DFT results

| Formula | Space group | Case | Method | Remark | Result | measured |
|---|---|---|---|---|---|---|
| orthorhombic Mg3Se2Te | Cmc21 | - | an optimally tuned hybrid (PBE-based) | - | tuned share of exact exchange at short range 44.9 %; spread of the Wannier function that it's tuned on 2.73 Å² | - |
| rhombohedral MgSb2Te4 | R-3m | - | r²SCAN | - | bulk modulus 23 GPa | - |
| (10-10) wurtzite boron phosphide surface | P63mc | - | r2SCAN+rVV10 | - | surface energy 1.80 J/m² | - |
| cubic Ge7Ru3 | Im-3m | - | r²SCAN | - | shear modulus 31 GPa; Young's modulus 86 GPa | - |
| cubic trivanadium silicide | - | - | r²SCAN | the magnetic order is undecided | net magnetic moment 0.19 μB per atom | - |
| wurtzite CdTe | P63mc | - | r2SCAN+rVV10 | - | lattice thermal conductivity in its best direction at 300 K by the Boltzmann equation in r2SCAN 4.04 W/(m K) | - |
| trigonal Bi2Se | P-3m1 | - | r2SCAN+rVV10 | - | volume 31.1 Å³ per atom | - |
| tolovkite (IrSSb) | P213 | (201) slab | r²SCAN | - | surface energy 1.52 J/m² | - |
| orthorhombic As4Sr3 | Fdd2 | - | r2SCAN+rVV10 | - | density 4.72 g/cm³; energy above competing phases -11 meV/atom; cohesive energy 3.75 eV/atom | - |
| rhombohedral As4S3Sc8 | R-3m | - | r²SCAN | - | volume 20.1 Å³ per atom | - |
| rhombohedral Ga2O5Zn2 | R3m | - | r²SCAN | - | bulk modulus 184 GPa | - |
| tetragonal Ir2PdSc4 | I4/mmm | - | r²SCAN | - | calculated band gap 0.00 eV | - |
| monoclinic PZT 75/25 (Pb4Zr3TiO12) | Pm | (100) slab | r²SCAN | - | surface energy 0.94 J/m² | - |
| rock-salt strontium oxide | Fm-3m | - | r2SCANh | - | electronic permittivity 3.39; lowest optical vibration at Γ 218 cm⁻¹; highest vibration at Γ, with the longitudinal shift 478 cm⁻¹ | electronic permittivity 3.46 (rocksalt) |
| BaPdS2 | Cmcm | - | r2SCAN+rVV10 | - | bulk modulus 49 GPa | - |
| monoclinic Ag2S3Si | P21/c | - | HSE | - | calculated band gap 2.52 eV | - |
| tetragonal Ge2O6Zr | P42/mnm | - | HSE | - | calculated band gap 4.45 eV | - |
| trigonal Al3Ca3O14SbSi2 | P321 | - | r²SCAN | - | net magnetic moment 0.00 μB per atom | - |
| monoclinic GeMg3N4Sr | Cm | - | r2SCANh, of the electrons alone, at long wavelengths | - | birefringence 0.031; refractive index 2.225 | - |
| hexagonal BSn3Zr5 | P63/mcm | - | r²SCAN | - | density 7.40 g/cm³; energy above competing phases -32 meV/atom; cohesive energy 5.68 eV/atom; states at Fermi level 0.54 per eV per atom | - |
| (100) cubic C4HfZr3 surface | Pm-3m | - | r²SCAN | - | surface energy 1.75 J/m² | - |
| monoclinic Ca2Na2O6Te | C2/m | - | r²SCAN | - | density 3.65 g/cm³; energy above competing phases 54 meV/atom; cohesive energy 4.53 eV/atom | - |
| tetragonal AsS3Sc4 | I4/mmm | - | r2SCAN with the coupling to phonons | - | Sommerfeld coefficient γ in r2SCAN, with any correction for spin-orbit coupling 13.16 mJ/(mol K²) | - |
| MgFeTi(PO4)3 | R3c | - | r2SCAN+U | - | bulk modulus 138 GPa | - |